First-principles data

## SiC (010) (space group Cm), 8.4 Å thick
DFT-PBE results
mean nearest-neighbour (NN) spacing: 1.720 Å
geometric slab thickness excluding atomic radii: 7.660 Å
minimum nearest-neighbour distance: 1.402 Å

## NbS2 (space group P63mc), free-standing 2D crystal, 4-layer-thick film
PBE+D3(BJ) results
mean nearest-neighbour (NN) spacing: 2.467 Å
thickness t measured between outermost atomic centres: 20.71 Å
avg. interlayer spacing: 5.865 Å

## In (space group P63/mmc), (10-10) surface, 14.5 Å film
DFT-PBEsol results
mean nearest-neighbour (NN) spacing: 3.199 Å
geometric slab thickness excluding atomic radii: 12.06 Å
minimum nearest-neighbour distance: 3.183 Å

## beta-Ge3N4 (space group P63/m), (0001) surface, 4.7 Å film
DFT-PBE results
mean nearest-neighbour (NN) spacing: 1.815 Å
geometric slab thickness excluding atomic radii: 3.850 Å
minimum nearest-neighbour distance: 1.762 Å

## HfZrNbN3 (010) (space group Imm2), 6.7 Å thick
DFT-PBE results
mean nearest-neighbour (NN) spacing: 2.178 Å
geometric slab thickness excluding atomic radii: 4.753 Å
minimum nearest-neighbour distance: 2.032 Å

## NiAs-type SnCu (10-10) (space group P63/mmc), 3.5 Å thick
DFT (LDA) results
mean nearest-neighbour (NN) spacing: 2.504 Å
geometric slab thickness excluding atomic radii: 1.813 Å
minimum nearest-neighbour distance: 2.463 Å

## SrFe2As2 (101) (space group I4/mmm), 11.1 Å thick
DFT-PBEsol results
mean nearest-neighbour (NN) spacing: 2.443 Å
geometric slab thickness excluding atomic radii: 10.29 Å
minimum nearest-neighbour distance: 2.259 Å

## PdTeSe (space group P3m1), (11-20) surface, 3.9 Å film
DFT-PBEsol results
mean nearest-neighbour (NN) spacing: 2.533 Å
geometric slab thickness excluding atomic radii: 2.881 Å
minimum nearest-neighbour distance: 2.527 Å

## Sn2SeS3 (space group P-3m1), free-standing 2D crystal, 1-layer slab
PBE+D3(BJ) results
mean nearest-neighbour (NN) spacing: 2.610 Å
thickness t measured between outermost atomic centres: 3.292 Å
a-axis lattice constant: 7.410 Å

## MnP-type NiSi (100) (space group Pnma), 10.2 Å thick
DFT-PBEsol results
mean nearest-neighbour (NN) spacing: 2.264 Å
geometric slab thickness excluding atomic radii: 9.209 Å
minimum nearest-neighbour distance: 2.227 Å

## SnGeO4 (space group Pmn21), (100) surface, 7.7 Å film
DFT-PBE results
mean nearest-neighbour (NN) spacing: 1.915 Å
geometric slab thickness excluding atomic radii: 6.744 Å
minimum nearest-neighbour distance: 1.772 Å

## Y3I2Cl, free-standing 2D crystal
DFT-r2SCAN results
mean nearest-neighbour (NN) spacing: 2.875 Å
thickness t measured between outermost atomic centres: 7.147 Å
a-axis lattice constant: 6.772 Å
average nearest-neighbor distance around Cl (CN = 3): 2.749 Å
average nearest-neighbor distance around I (CN = 3): 3.127 Å

## Ta3Nb (010) (space group Cmmm), 7.1 Å thick
DFT-PBE results
mean nearest-neighbour (NN) spacing: 2.807 Å
geometric slab thickness excluding atomic radii: 4.558 Å
minimum nearest-neighbour distance: 2.797 Å

## chalcopyrite AgGaSe2 (110), 4.2 Å thick
DFT-PBEsol results
mean nearest-neighbour (NN) spacing: 2.393 Å
geometric slab thickness excluding atomic radii: 3.252 Å
minimum nearest-neighbour distance: 2.346 Å

## CoPdNi (11-20) (space group P3m1), 7.8 Å thick
DFT-PBEsol results
mean nearest-neighbour (NN) spacing: 2.398 Å
geometric slab thickness excluding atomic radii: 6.758 Å
minimum nearest-neighbour distance: 2.319 Å

## KLaHf2O6 (100) (space group Imm2), 8.8 Å thick
DFT-PBE results
mean nearest-neighbour (NN) spacing: 2.119 Å
geometric slab thickness excluding atomic radii: 8.043 Å
minimum nearest-neighbour distance: 1.939 Å

## ZrO2 (space group P42/nmc), (100) surface, 8.9 Å film
DFT (LDA) results
mean nearest-neighbour (NN) spacing: 2.029 Å
geometric slab thickness excluding atomic radii: 7.199 Å
minimum nearest-neighbour distance: 1.984 Å

## Zr2RuFeSe2 (11-20) (space group R3m), 8.4 Å thick
DFT-PBE results
remark: doubtful
mean nearest-neighbour (NN) spacing: 2.471 Å
geometric slab thickness excluding atomic radii: 6.495 Å
minimum nearest-neighbour distance: 2.380 Å

## BaSn (space group Cmcm), (001) surface, 9.5 Å film
DFT-PBE results
mean nearest-neighbour (NN) spacing: 3.305 Å
geometric slab thickness excluding atomic radii: 7.430 Å
minimum nearest-neighbour distance: 2.917 Å

## NiZnGa4 (100) (space group C2/m), 6.7 Å thick
DFT-PBEsol results
mean nearest-neighbour (NN) spacing: 2.398 Å
geometric slab thickness excluding atomic radii: 4.854 Å
minimum nearest-neighbour distance: 2.337 Å

## Mn2Sb (space group P4/nmm), (100) surface, 3.9 Å film
DFT-PBEsol results
remark: not the ground state
mean nearest-neighbour (NN) spacing: 2.623 Å
geometric slab thickness excluding atomic radii: 2.900 Å
minimum nearest-neighbour distance: 2.601 Å

## NbW2 (001) (space group I4/mmm), 14.5 Å thick
DFT-PBE results
mean nearest-neighbour (NN) spacing: 2.723 Å
geometric slab thickness excluding atomic radii: 12.56 Å
minimum nearest-neighbour distance: 2.678 Å

## wurtzite ZnTe (11-20), 8.5 Å thick
DFT-PBEsol results
mean nearest-neighbour (NN) spacing: 2.582 Å
geometric slab thickness excluding atomic radii: 6.827 Å
minimum nearest-neighbour distance: 2.563 Å

## MoGeSi (space group I4mm), (110) surface, 11.6 Å film
DFT-PBE results
mean nearest-neighbour (NN) spacing: 2.584 Å
geometric slab thickness excluding atomic radii: 9.495 Å
minimum nearest-neighbour distance: 2.514 Å

## Hf2Ni2Al (100) (space group P4/mbm), 3.5 Å thick
DFT-PBE results
mean nearest-neighbour (NN) spacing: 2.506 Å
geometric slab thickness excluding atomic radii: 1.887 Å
minimum nearest-neighbour distance: 2.478 Å

## Cu, (001) slab, roughly 11 Å in thickness, outermost Cu sites occupied by Ni
DFT-PBEsol results
mean nearest-neighbour (NN) spacing: 2.475 Å
thickness t measured between outermost atomic centres: 8.700 Å
substituent–host NN distance in the slab: 2.453 Å

## Cs2BrI (110) (space group P4/mmm), 12.4 Å thick
DFT-r2SCAN results
mean nearest-neighbour (NN) spacing: 3.760 Å
geometric slab thickness excluding atomic radii: 9.778 Å
minimum nearest-neighbour distance: 3.663 Å

## Ti2AlN MAX phase (11-20), 7.4 Å thick
DFT-PBEsol results
mean nearest-neighbour (NN) spacing: 2.186 Å
geometric slab thickness excluding atomic radii: 5.851 Å
minimum nearest-neighbour distance: 1.930 Å

## CaMoO4 (001) (space group I41/a), 13.8 Å thick
DFT (LDA) results
mean nearest-neighbour (NN) spacing: 1.863 Å
geometric slab thickness excluding atomic radii: 12.85 Å
minimum nearest-neighbour distance: 1.741 Å

## NbWO4 (100) (space group Cmmm), 13.9 Å thick
DFT (LDA) results
mean nearest-neighbour (NN) spacing: 1.956 Å
geometric slab thickness excluding atomic radii: 13.53 Å
minimum nearest-neighbour distance: 1.831 Å

## SrB6 (space group Pm-3m), (110) surface, 8.9 Å film
DFT-r2SCAN results
mean nearest-neighbour (NN) spacing: 1.871 Å
geometric slab thickness excluding atomic radii: 7.609 Å
minimum nearest-neighbour distance: 1.622 Å

## MgAl7 (11-20) (space group R-3m), 4.3 Å thick
DFT-PBEsol results
mean nearest-neighbour (NN) spacing: 2.816 Å
geometric slab thickness excluding atomic radii: 3.270 Å
minimum nearest-neighbour distance: 2.770 Å